First-principles data

| compound | case | method | remark | result |
|---|---|---|---|---|
| uncovered (0001) face of ruthenium | band of the antisymmetric C-H stretch of CH3 bonded to N (the higher in wavenumber of 2 such; 7 modes per cell) at the reacting site after the step Hf(NMe2)4 → Hf(NMe2)3* + NMe2*, 1.0 nm² cell | rev-vdW-DF2 | such values missed their lab check in r2SCAN+rVV10; the product may have lower forms | intensity-weighted harmonic frequency ΣI_iω_i/ΣI_i 2924 1/cm |
| gas-phase dissociative ionization e⁻ + NbO(OMe) → Nb(OMe) + O⁺ + 2 e⁻ | - | r2SCAN-D4//ωB97X-D3(BJ) | not checked against measurements | thermochemical threshold at 0 K 21.22 eV |
| hydroxylated alpha-phase Al2O3 (0001) with 15.3 × 10¹⁴ bridging OH groups per cm² | Cl atom (in Cl3Ti; bonded to Ti; accepting an H bond from O; Cl-Ti 2.27 Å; one of 2 alike) of the adsorbed product of the step O-H* + TiCl4 → O-TiCl3* + HCl, coverage 0.73 per nm² | r2SCAN+rVV10 | the product may have lower forms | H···A distance as acceptor A in O–H···A 2.32 Å; z − z(top heavy atom of the adsorbate-free surface) 2.7 Å |
| the reactant complex of the gas-phase ligand exchange ZrF4 + AlH(CH3)2 → ZrHF3 + Al(CH3)2F | singlet | ωB97X-D3(BJ) | - | Al-F internuclear distance for the bond formed in going from reactants to products 1.80 Å; Mayer bond order (MBO) of the Al–F bond created during the reaction 0.61 |